According to HSE06 hybrid DFT, Al on Y's site next to Ge on Y's site in cubic Y2O3 (Ia-3) (charge 0, spin 1/2, on the Y site with 6 O at a mean 2.28 Å and the Y site with 6 O at a mean 2.28 Å, about C1 symmetry, nucleus: O with 1 Ge at 1.86 Å and 3 Y at 2.36 to 2.47 Å, 1.86 Å from the atom with the most spin) (remark: this charge is never the stable one) has a ¹⁷O HFC principal value Aii (lowest in magnitude) of -24.0 MHz, an oxygen-17 hyperfine interaction tensor eigenvalue with the middle absolute value of -24.2 MHz, a ¹⁷O HFC principal value Aii (greatest in magnitude) of -54.6 MHz and a core-polarisation term of the isotropic ¹⁷O HFCC of 7.69 MHz. At the HSE06 hybrid DFT level, the F–Sr complex (F(O)–Sr(Hf)) in orthorhombic hafnium(IV) oxide (HfO₂) (Pca2₁, orthorhombic) (charge 0, spin 1/2, on the O site with 3 Hf at a mean 2.10 Å, about C1 symmetry, nucleus: O with 3 Hf at 2.03 to 2.14 Å, 4.54 Å from the atom with the most spin) (remark: this charge is never the stable one; the electron may be partly the host's own) shows a ¹⁷O HFC principal value Aii (lowest in magnitude) of 0.15 MHz, an oxygen-17 hyperfine interaction tensor eigenvalue with the middle absolute value of 0.24 MHz, a ¹⁷O HFC principal value Aii (greatest in magnitude) of -7.54 MHz and a core-polarisation term of the isotropic ¹⁷O HFCC of 2.06 MHz. At the HSE06 hybrid DFT level, Os on Zr's site in monoclinic ZrO2 (P21/c) (charge -1, spin 1/2, about C1 symmetry, nucleus: O with 3 Zr at 2.14 to 2.28 Å and 1 Os at 2.16 Å, 2.16 Å from the atom with the most spin) shows a ¹⁷O HFC principal value Aii (lowest in magnitude) of -4.06 MHz, an oxygen-17 hyperfine interaction tensor eigenvalue with the middle absolute value of -5.31 MHz, a ¹⁷O HFC principal value Aii (greatest in magnitude) of -16.4 MHz and a core-polarisation term of the isotropic ¹⁷O HFCC of 1.81 MHz. According to HSE06 hybrid DFT, Mn substituting for Ti in antiferrodistortive strontium titanium trioxide (charge 0, spin 3/2, about C1 symmetry, nucleus: O with 1 Ti at 1.92 Å, 1 Mn at 1.95 Å and 2 Sr at 2.66 to 2.69 Å, 1.95 Å from the atom with the most spin) (remark: some of the distortion may be the host's own; its structure isn't quite that of the measured centre) has a ¹⁷O HFC principal value Aii (lowest in magnitude) of -1.21 MHz, an oxygen-17 hyperfine interaction tensor eigenvalue with the middle absolute value of -1.31 MHz, a ¹⁷O HFC principal value Aii (greatest in magnitude) of 4.66 MHz and a core-polarisation term of the isotropic ¹⁷O HFCC of -0.12 MHz. According to HSE06 hybrid DFT, Ti substituting for Hf in tetragonal hafnium(IV) silicate (HfSiO₄) (I4₁/amd, tetragonal) (charge +1, spin 1/2, about C1 symmetry, nucleus: O with 1 Si at 1.61 Å and 2 Hf at 2.11 to 2.26 Å, 2.62 Å from the atom with the most spin) has a ¹⁷O HFC principal value Aii (lowest in magnitude) of 4.12 MHz, an oxygen-17 hyperfine interaction tensor eigenvalue with the middle absolute value of 4.23 MHz, a ¹⁷O HFC principal value Aii (greatest in magnitude) of -13.2 MHz and a core-polarisation term of the isotropic ¹⁷O HFCC of 4.64 MHz. According to HSE06 hybrid DFT, the Si–W complex (Si(Hf)–W(Hf)) in hafnium zirconate (HfZrO₄) (Pc, monoclinic) (polar orthorhombic phase, Hf and Zr in alternate (001) planes, charge -1, spin 3/2, about C1 symmetry, nucleus: O with 1 Si at 1.67 Å and 2 Zr at 2.16 to 2.32 Å, 3.15 Å from the atom with the most spin) has a ¹⁷O HFC principal value Aii (lowest in magnitude) of -4.11 MHz, an oxygen-17 hyperfine interaction tensor eigenvalue with the middle absolute value of -4.18 MHz, a ¹⁷O HFC principal value Aii (greatest in magnitude) of -7.11 MHz and a core-polarisation term of the isotropic ¹⁷O HFCC of 0.55 MHz. According to HSE06 hybrid DFT, Pt on Ti's site in rutile TiO2 (P42/mnm) (charge +2, spin 1, about C1 symmetry, nucleus: O with 1 Pt at 1.91 Å and 2 Ti at 2.14 to 2.16 Å, with the most spin, mean of 2 alike) has a ¹⁷O HFC principal value Aii (lowest in magnitude) of 23.3 MHz, an oxygen-17 hyperfine interaction tensor eigenvalue with the middle absolute value of 25.3 MHz, a ¹⁷O HFC principal value Aii (greatest in magnitude) of -120 MHz and a core-polarisation term of the isotropic ¹⁷O HFCC of 42.1 MHz. At the HSE06 hybrid DFT level, Ru substituting for Al in α-aluminum(III) oxide (R3̄c, rhombohedral) (charge -2, spin 1/2, about C1 symmetry, nucleus: O with 4 Al at 1.79 to 2.09 Å, 4.31 Å from the atom with the most spin) (remark: this charge is never the stable one) shows a ¹⁷O HFC principal value Aii (lowest in magnitude) of -4.51 MHz, an oxygen-17 hyperfine interaction tensor eigenvalue with the middle absolute value of -4.63 MHz, a ¹⁷O HFC principal value Aii (greatest in magnitude) of -5.83 MHz and a core-polarisation term of the isotropic ¹⁷O HFCC of 0.17 MHz. According to HSE06 hybrid DFT, vanadium substituting for Sn in rutile tin(IV) oxide (charge 0, spin 1/2, about D2h symmetry, nucleus: O with 3 Sn at 2.05 to 2.06 Å, 3.63 Å from the atom with the most spin, mean of 4 alike) has a ¹⁷O HFC principal value Aii (lowest in magnitude) of -0.36 MHz, an oxygen-17 hyperfine interaction tensor eigenvalue with the middle absolute value of -0.65 MHz, a ¹⁷O HFC principal value Aii (greatest in magnitude) of -1.13 MHz and a core-polarisation term of the isotropic ¹⁷O HFCC of -0.01 MHz. At the HSE06 hybrid DFT level, the Ag–vacancy complex (Ag(Zn)–V(O)) in wurtzite zinc monoxide (P6₃mc, hexagonal) (charge +2, spin 1/2, about Cs symmetry, nucleus: O with 4 Zn at 1.90 to 2.08 Å, 3.02 Å from the atom with the most spin) shows a ¹⁷O HFC principal value Aii (lowest in magnitude) of -7.84 MHz, an oxygen-17 hyperfine interaction tensor eigenvalue with the middle absolute value of -7.95 MHz, a ¹⁷O HFC principal value Aii (greatest in magnitude) of -15.2 MHz and a core-polarisation term of the isotropic ¹⁷O HFCC of 1.71 MHz. According to HSE06 hybrid DFT, the Fe–Li complex (Fe(Ga)–Liᵢ) in beta-gallium sesquioxide (charge +1, spin 5/2, on the Ga site with 6 O at a mean 2.00 Å, about C1 symmetry, nucleus: O with 3 Ga at 1.87 to 2.08 Å and 1 Fe at 2.11 Å, 2.11 Å from the atom with the most spin) has a ¹⁷O HFC principal value Aii (lowest in magnitude) of -7.00 MHz, an oxygen-17 hyperfine interaction tensor eigenvalue with the middle absolute value of -7.11 MHz, a ¹⁷O HFC principal value Aii (greatest in magnitude) of -15.5 MHz and a core-polarisation term of the isotropic ¹⁷O HFCC of 2.05 MHz. At the HSE06 hybrid DFT level, Te on O's site in α-quartz SiO2 (P3221) (charge +1, spin 1/2, about C1 symmetry, nucleus: O with 2 Si at 1.59 to 1.63 Å, 3.19 Å from the atom with the most spin) shows a ¹⁷O HFC principal value Aii (lowest in magnitude) of 1.43 MHz, an oxygen-17 hyperfine interaction tensor eigenvalue with the middle absolute value of 1.66 MHz, a ¹⁷O HFC principal value Aii (greatest in magnitude) of -6.19 MHz and a core-polarisation term of the isotropic ¹⁷O HFCC of 1.90 MHz.